compound, space group, system, theory, remark, result
Cs2LiSb, "Cmcm, no. 63", -, PET-MAD-S 1.6+D3(BJ) (machine-learned potential), -, "arithmetic mean of the Voigt and Reuss shear moduli 7.26 GPa; E_Hill 18.44 GPa; ν (Hill average) 0.269; longitudinal sound speed in the polycrystalline material 2.434 km/s; speed of sound (shear waves, polycrystal) 1.368 km/s; ΘD (elastic) 130.2 K"
TaW3Mo8, "Immm, no. 71", -, PET-MAD-S 1.6 (machine-learned potential), without LO-TO splitting, ω_max(Γ) 235 cm-1
In8N3P2As3, Pm, "neutral P vacancy (site 2 of 2), 32-atom cell", HISS, -, calculated electronic gap between occupied and empty levels 0.000 eV
Ti3Ga2O, "P4132, no. 213", "mercury-on-gallium substitution, 1 in 8", rev-vdW-DF2, doubtful: it includes the strain energy of another functional's geometry, ΔE_sub 1.11 eV
CaAg2AlS4, "I-42m, no. 121", "neutral vacancy on the aluminum sublattice, 32-atom cell, from the pure elements", PET-OMAD-S (machine-learned potential), -, defect formation energy 4.92 eV
Mg4ZnIn5, P4/mmm, "(101) surface, 6.3 Å film", DFT-HSE06, -, calculated band gap Eg 0.00 eV
(100) MnAuO3 surface, "P21/m, no. 11", 17.8 Å film, DFT-r2SCAN, not the ground state, E_vac − EF 5.66 eV
(110) NbPdGa surface, "I4mm, no. 107", 6.1 Å film, DFT-HSE06, -, E_vac − EF 4.25 eV